Computed values

Q: What does vdW-DF3-opt1 give for a Bi-for-Te substitution (site 4 of 4) in Ge4Sb2Te7 [R-3m, no. 166] (1 of 28 replaced) (remark: doubtful: it includes the strain energy of another functional's geometry)?
A: The energy of substitution is 0.9 eV.

Task: estimate the PBEsol result for S substituting for Te in AgAlTe2 [I-42d] (1 in 16).
Answer: energy of substitution -0.7 eV

Task: estimate the LDA result for a Te-for-Ge substitution in pyrite-type GeN2 [Pa-3, no. 205] (1 of 8 replaced) (remark: doubtful: it includes the strain energy of another functional's geometry).
Answer: energy of substitution 5.3 eV

Q: What does PBEsol give for a Fe-for-Co substitution in Ta9Co2S6 [P-62m, no. 189] (1 of 4 replaced)?
A: The energy of substitution is 0.1 eV.

Task: estimate the MACE-MPA-0 (machine-learned potential) result for a Mn-for-Sb substitution (site 3 of 3) in δ-Sb2Te (1 of 24 replaced) (remark: doubtful: it includes the strain energy of another functional's geometry).
Answer: energy of substitution 1.2 eV

Task: estimate the r²SCAN+SOC result for a Pb-for-Al substitution (site 1 of 3) in WAl5 [P6322, no. 182] (1 of 40 replaced).
Answer: energy of substitution 2.9 eV

Task: estimate the HSE06 result for a P-for-N substitution (next to 4 Al) in WMoAl2N4 [P3m1, no. 156] (1 of 16 replaced).
Answer: energy of substitution 5.0 eV

Q: What does vdW-DF2 give for Re substituting for Sc in Sc2C [P-3m1] (1 in 18)?
A: The energy of substitution is 1.1 eV.

Q: What does PBEsol give for a Co-for-Ag substitution in chalcopyrite AgGaSe2 [I-42d, no. 122] (1 of 8 replaced)?
A: The energy of substitution is 1.0 eV.

Q: What does HSE06 give for an In-for-Al substitution (site 2 of 3) in Ti2Cu3Al3 [Pmmm, no. 47] (1 of 12 replaced) (remark: doubtful: it includes the strain energy of another functional's geometry)?
A: The energy of substitution is 0.5 eV.

Task: estimate the PET-OMAD-S (machine-learned potential) result for a Pb-for-In substitution in LaCuIn [P31m, no. 157] (1 of 9 replaced).
Answer: energy of substitution 0.0 eV

Task: estimate the PBEsol result for Pb substituting for Ge in InGeO3 [P-31m] (1 in 6).
Answer: energy of substitution 2.2 eV

Task: estimate the r2SCAN result for Pt substituting for Cu in CuSiO3 [Pmma] (1 in 6) (remark: not the ground state; doubtful: it includes the strain energy of another functional's geometry).
Answer: energy of substitution 1.6 eV

Task: estimate the r²SCAN+SOC result for Sn substituting for Zr in Hf3ZrO [R-3m] (1 in 7) (remark: doubtful: it includes the strain energy of another functional's geometry).
Answer: energy of substitution 0.0 eV

Task: estimate the HSE06 result for Sn substituting for Al in Cu2GaAlTe4 [I-4] (1 in 4) (remark: doubtful: it includes the strain energy of another functional's geometry).
Answer: energy of substitution 1.8 eV

Task: estimate the HSE06+D3(BJ) result for a Bi-for-Mo substitution in 3R-MoS2 [R3m, no. 160] (1 of 12 replaced) (remark: doubtful: it includes the strain energy of another functional's geometry).
Answer: energy of substitution 6.6 eV